## PdCd2In (P63/mmc)
r2SCAN results
4d orbital population per Pd atom (occupied states): 9.5
Pd 4d-band center vs. E_F (occupied states): -3.33 eV
4d orbital population per Cd atom (occupied states): 10
Cd 4d-band center vs. E_F (occupied states): -9.30 eV
5s orbital population per In atom (occupied states): 1.5
In 5s-band center vs. E_F (occupied states): -5.73 eV

## AgY5Se8 (F-43m, No. 216)
HSE06 results
calculated bandgap: 2.53 eV

## Al3CoNb2 (P63/mmc, No. 194)
r2SCAN results
bulk modulus: 163 GPa

## AuMn3Ti4 (P4/mmm, No. 123)
r2SCAN results
total DOS at the Fermi energy calculated with SOC: 0.61 per eV per atom

## ZnNpF6 (Fm-3m)
r2SCAN+U results
size of the spin moment per neptunium atom with spin-orbit interaction included: 2.46 Bohr magnetons
net spin magnetic moment including spin–orbit interaction: 2.87 μB per formula unit

## In2CuAsSe2 (I-4m2, No. 119)
HSE06 results
calculated lowest direct bandgap: 0.52 eV
calculated SOC-corrected band gap: 0.43 eV
calculated E_g^dir (with SOC): 0.43 eV

## InCoLa3S7 (P63, No. 173)
r2SCAN results
La-site V_zz: -10.3 ×10²¹ V/m²
electric field gradient asymmetry η at the lanthanum nucleus: 0.82
modulus of the lanthanum nuclear quadrupole coupling e²Qq/h: 51.2 MHz
maximum lanthanum nuclear quadrupole resonance (NQR) frequency: 10.2 MHz
Co-site V_zz: 10.3 ×10²¹ V/m²
electric field gradient asymmetry η at the cobalt nucleus: 0.00

## Bi2Pd3 (Ibam, No. 72)
r2SCAN results
enthalpy of formation: -0.26 eV per atom

## MnCaGe (P4/nmm, No. 129)
r2SCAN results
m_h (∥ ab): 0.27 mₑ
c-axis hole effective mass: 8.2 mₑ

## Sn6Nb6Y (P6/mmm, No. 191)
r2SCAN results
N(E_F): 0.17 per eV per atom

## Rh4Ce3Si4 (Immm, No. 71)
r2SCAN results
average Bader charge of Ce: 1.56 e
average Bader charge of Rh: -1.13 e
average Bader charge of Si: -0.04 e

## AlHf2B6 (P6/mmm, No. 191)
r2SCAN results
bulk modulus: 238 GPa